Calculated properties

amorphous Ta2O5 with 4.7 OH per nm², reacted SiMe3Cl (split into C3H9Si (on O) and Cl (with no bond to the surface)), coverage 0.79 per nm²
functional: r²SCAN on r²SCAN+rVV10 geometries
remark: one small patch, and a learned potential made the glass; the surface is metastable, as it has a lower form; other products may be lower
vacuum level with the adsorbate relative to that of the adsorbate-free surface: 1.01 eV